RuBiSb(0 1 0) slab (P2_1/c, #14), 13.6 Å thick film
functional: r2SCAN
ionization potential: 4.59 eV

Ba2CdZnO2S2(11-20) slab (P3m1, #156), 4.1 Å thick film
functional: HISS
ionization potential: 5.43 eV

In2Ga4Te3Se3 (Cm), sheet, 2 layers
functional: LDA
remark: doubtful
ionization potential: 5.53 eV

InGa2BAs4(11-20) slab (R3m, #160), 7.8 Å thick film
functional: HSE06
ionization potential: 5.22 eV

Cs2CaCdI6, thin film exposing the (10-10) face, around 7 angstroms thick, outermost iodine swapped out for chlorine
functional: rev-vdW-DF2
ionization potential: 5.49 eV

InSiTe3 (P-31m), sheet, 1 layer
functional: GAM
ionization potential: 5.09 eV

Sr4SbBr5(0 1 0) slab (C2/m, #12), 9.2 Å thick film
functional: PBEsol
ionization potential: 3.84 eV

RbK2P(1 1 0) slab (Fm-3m, #225), 11.2 Å thick film
functional: PBEsol
ionization potential: 2.38 eV

SrAl2TiO6(1 0 0) slab (C2/c, #15), 7.8 Å thick film
functional: AM05
ionization potential: 6.79 eV

Ba2NiF6, thin film exposing the (0001) face, thickness t ≈ 9 Å (ordered-cell indices), Ca substitution at the outermost Ba sites
functional: r2SCAN
ionization potential: 5.86 eV

CoSb2F12 (cobalt(II) hexafluoroantimonate) (P-1, #2), atomically thin sheet, 1 monolayer
functional: r²SCAN+rVV10
ionization potential: 8.34 eV

RbLi2F3(1 0 0) slab (I4/mmm, #139), 5.8 Å thick film
functional: r2SCAN
ionization potential: 7.06 eV

ScZrTaO6 (P42nm), (100) surface, 7.2 Å film
functional: HSE06
ionization potential: 8.69 eV

InAlN2(0 1 0) slab (Pna2_1, #33), 13.3 Å thick film
functional: HSEsol
ionization potential: 6.26 eV

CaYSe2F (P4/nmm), (100) surface, 5.9 Å film
functional: r²SCAN+D3(BJ)-ATM
remark: doubtful: the cell's symmetry or starting geometry may have kept it from a lower structure
ionization potential: 4.75 eV

BeZnGe2As4(1 0 0) slab (I-4, #82), 13.8 Å thick film
functional: LDA
ionization potential: 5.26 eV

PbO (plumbous oxide) (P2_12_12_1, #19), (0 0 1)-oriented surface, 13.0 Å thick film
functional: r²SCAN+rVV10
ionization potential: 4.72 eV

NbVO5(0 1 0) slab (P2_1/m, #11), 3.7 Å thick film
functional: PBEsol
ionization potential: 6.99 eV

SnGe4S2Te3(11-20) slab (R3m, #160), 4.1 Å thick film
functional: HSE06
ionization potential: 5.22 eV

RuCoPbO6(11-20) slab (P312, #149), 5.0 Å thick film
functional: PBEsol
ionization potential: 5.75 eV

Lu2S2Te(0 1 0) slab (Immm, #71), 5.2 Å thick film
functional: PBEsol
ionization potential: 5.65 eV

TiCl3 (titanous chloride) (C2/c, #15), atomically thin sheet, number of layers: 2
functional: HSE06+D3(BJ)
remark: doubtful: this k-mesh is coarse for a metal
ionization potential: 6.92 eV

Pd2SeS3 (Pc, #7), atomically thin sheet, number of layers: 3
functional: EV93
ionization potential: 4.49 eV

K2AuCoO4(0 1 0) slab (Amm2, #38), 6.6 Å thick film
functional: HISS
ionization potential: 5.49 eV